Formula; Case; Theory; Remark; Segregation energy from a substitutional site in bulk NiSi2 (negative if bound) (most stable site) [eV]
Co on a Si site at the Σ5 (210)[001] symmetric tilt grain boundary of CaF2-type NiSi2; Γ = 1/1.30 atoms/nm²; RPBE; not checked against measurements; -0.58